Within r²SCAN, an O atom (bonded to 1 In and 2 Zn; 2.64 Å from the defect) at interstitial H (charge -1; as H on metal; nearest metals In at 1.9 Å, In at 2.1 Å, Ga at 3.1 Å, Zn at 3.3 Å and Zn at 3.5 Å) in a-InGaZnO₄ at a low density of 5.24 g/cm³ (remark: such values missed their lab check; a learned potential made the glass; usually not the lowest form at this charge) is found to have a C_Q (e²qQ/h) of ¹⁷O of 5.01 MHz and an asymmetry parameter of the nuclear quadrupole interaction of 0.27.

A C atom (in C2H8NSi; bonded to 2 H, N and C) of the adsorbed product of the step O-SiH2(NEt2)* → O-SiH2(NHEt)* + CH2=CH2 (earlier: SiH2(NEt2)2 binds at O-H and loses NEt2 as HNEt2) on α-cristobalite SiO₂ (101) with silanol number αOH = 4.9 nm⁻² (single silanols) (adsorbate coverage of 0.61 per nm²) was studied in HSE06 ΔSCF on r²SCAN+rVV10 geometries (remark: not checked against measurements; the product may have lower forms), where its core-level C 1s binding-energy shift (relative to C bonded to 2 H, N and C in gaseous SiH2(NEt2)2) equals 0.52 eV.

The ligand transfer F* + AlCl3 → Cl* + AlFCl2, which hands Cl to a top Zr atom (originally bonded to 5 F and 3 O) on ZrO₂(1̄11) (monoclinic, fluorinated surface, 18.0 F/nm²) (A = 1.33 nm² per surface cell) was studied in transition-state theory on r²SCAN+rVV10 (remark: this method missed its lab check on barriers; a higher saddle may lie on the way; the products lie above the transition state; the starting site has a lower form; the surface is metastable, as it has a lower form), where its log10(k/s⁻¹) from the adsorbed state at 150 °C equals 4.1, its log10(k/s⁻¹) from the adsorbed state at 250 °C equals 5.7 and its log10(k/s⁻¹) from the adsorbed state at 350 °C equals 6.8.

the O_Pt defect 4.0 Å beneath the Si-terminated (011) surface of PtSi (shortest axis b, longest axis c, oxygen relaxes out of the lattice site) was studied in rev-vdW-DF2 (remark: this method missed its lab check on pure metals), where its O-for-Pt substitutional energy with μ(O) = E(H₂O, gas) − E(H₂, gas) and μ(Pt) = E(solid Pt) per atom equals 1.09 eV.

Within r²SCAN+rVV10, a loss peak (mostly the Si-H stretch of SiH bonded to three Ge) in the infrared difference spectrum (after less before, reacting groups only, field normal to the surface, 20 cm-1 line width) of the step Si-H* + SiMe3(NMe2) → Si-SiMe3* + HNMe2 on Si0.5Ge0.5(100)-(2×1), with one H on each dimer atom (1.2 nm² cell) (remark: one random arrangement of the alloy; the product may have lower forms) is found to have a harmonic wavenumber of 2159 cm^-1.

Within r²SCAN + defect scattering theory, Al2Y (Fd-3m) (remark: not checked against measurements; this defect holds the excess only above a site fraction of about 2e-11 at 400 °C) is found to have a ρ0 per at.% excess Al (dilute limit, Al_Y antisites) of 29.7 μΩ cm.

Vacancy-mediated migration of Ru in tantalum carbide (TaC) (Fm3̄m) (substitutional on the C site, paired with a C vacancy, chemical potentials limited by the elemental phases or spontaneous vacancy formation, competing compounds neglected) was studied in PBEsol on r²SCAN geometries (remark: the same calculation in r2SCAN missed its lab check; diffusion in real samples may be far faster), where its Ta-rich activation energy for diffusion via equilibrium vacancies equals 2.61 eV and its C-rich activation energy for diffusion via equilibrium vacancies equals 3.04 eV.

polar orthorhombic (Pca21) ZrO₂ with Ca on 3.12% of the cation sites and compensating vacancies on 1.56% of the O sites ((111) film, 0% biaxial strain, Zr₃₁CaO₆₃ SQS cell, single domain, axis 1 = long axis, axis 3 ∥ P (fluorite reference)) was studied in DFT-LDA (remark: not checked against measurements), where its e33 equals -1.62 C/m2, its e31 equals -0.83 C/m2, its e32 equals -1.68 C/m2, its e15 equals -0.12 C/m2 and its e24 equals 0.75 C/m2.

Ir on Ge's site in diamond-cubic Ge (Fd-3m) (net spin 0 μB at charge +1 and 1 μB at charge 0) was studied in HISS (remark: such values missed their lab check), where its emission linewidth at 0 K for hole capture by the 0 charge state equals 0.10 eV.

Within LAK, calcium copper silicide (CaCu₂Si₂) (I4/mmm) (remark: not checked against measurements) is found to have a ballistic-limit conductance per cross-sectional area, current crossing the (001) plane of 0.665 ×10¹⁵ S/m², a ballistic-limit conductance per cross-sectional area, current crossing the (100) plane of 0.559 ×10¹⁵ S/m², a ballistic-limit conductance per cross-sectional area, current crossing the (110) plane of 0.551 ×10¹⁵ S/m², a ballistic-limit conductance per cross-sectional area, current crossing the (101) plane of 0.586 ×10¹⁵ S/m², a ballistic-limit conductance per cross-sectional area, current crossing the (111) plane of 0.565 ×10¹⁵ S/m² and an orientation-averaged ballistic conductance per unit area of 0.603 ×10¹⁵ S/m².

gaseous Ta(NH2NH)Cl4 was studied in ωB97X-D3(BJ), where its molecular dipole moment equals 6.92 D.

Within rev-vdW-DF2, the reaction Ru(cyclo[C(CH2CH3)CCHCHCH])(dmpd)* → Ru(dmpd)* + cyclo[C(CH2CH3)CCHCHCH]* on Ru(10-15) (dmpd: 2,4-dimethylpentadienyl) is found to have a breaking Ru-C bond distance at the TS of 2.40 Å, a ν_imag of the transition state (magnitude, slab frozen) of 73 cm^-1, a net atomic Bader charges summed over the adsorbate in the transition state of -0.67 e and a zero-point energy correction to the forward activation energy of 0.05 eV.